cubic TaRuAs [F-43m, cubic] was studied in LDA, where its hole mass (harmonic mean over directions) equals 0.625 m_e.

Within vdW-DF-C09, Na2Al2PoTe3 [Fmm2] (remark: doubtful) is found to have a hole mass (harmonic mean over directions) of 0.434 m_e.

trigonal Y3LuO6 [P3m1, trigonal] was studied in PBEsol, where its hole mass (harmonic mean over directions) equals 0.914 m_e, its shear modulus (Hill average) equals 49.75 GPa, its Young's modulus (Hill average) equals 134.7 GPa, its elastic constant C11 equals 261.7 GPa and its elastic constant C12 equals 152.4 GPa.

Within r²SCAN, monoclinic LiCuP2 [C2/m, monoclinic] (remark: doubtful: the gap is so narrow that the bands may be inverted) is found to have a hole mass (harmonic mean over directions) of 0.462 m_e.

Within HSE06+D3(BJ), Hf4N4At3Br [Fmm2] (remark: doubtful) is found to have a hole mass (harmonic mean over directions) of 0.409 m_e.

Within LDA, monoclinic SnSiSe3 [P21/c, monoclinic] is found to have a hole mass (harmonic mean over directions) of 0.687 m_e.

Within PBEsol, rhombohedral KNaSr2Br6 [R3, rhombohedral] is found to have a hole mass (harmonic mean over directions) of 1.176 m_e, a shear modulus (Hill average) of 6.08 GPa, a Young's modulus (Hill average) of 16.45 GPa, an elastic constant C11 of 27.14 GPa and an elastic constant C12 of 16.34 GPa.

hexagonal NaBeN [P63/mmc, hexagonal] was studied in r2SCAN+D3(BJ) (remark: doubtful), where its hole mass (harmonic mean over directions) equals 0.663 m_e.

cubic Sr3PBr3 [Pm-3m, cubic] was studied in r²SCAN, where its hole mass (harmonic mean over directions) equals 0.455 m_e.

trigonal BaTiNb2O8 [P-3m1, trigonal] was studied in r²SCAN (remark: doubtful), where its hole mass (harmonic mean over directions) equals 3.663 m_e.

Within HSE06+D3(BJ), monoclinic As4Se4IBr3 [Cm, monoclinic] is found to have a hole mass (harmonic mean over directions) of 1.043 m_e, a shear modulus (Hill average) of 11.88 GPa, a Young's modulus (Hill average) of 30.71 GPa, a highest zone-centre vibration of the computed cell of 270.7 cm⁻¹, an energy of mixing from AsSeBr and AsSeI in the P21/m structure of 1.133 meV/atom and a Poisson's ratio (Hill average) of 0.293.

Within WC, tetragonal CsNa2CuO2 [I4/mmm, tetragonal] (remark: doubtful) is found to have a hole mass (harmonic mean over directions) of 2.660 m_e.